Formula & Symmetry & Case & Functional & Density of states within about 0.4 eV of the Fermi energy [states/eV per atom] \\
\hline
ordered Hf$_{0.5}$Zr$_{0.5}$Se$_{1.5}$Te$_{0.5}$ & P-3m1 & neutral Se vacancy (VSe) (site 1 of 3), simulation box of 36 atoms & r²SCAN+D3(BJ) & 0.338 \\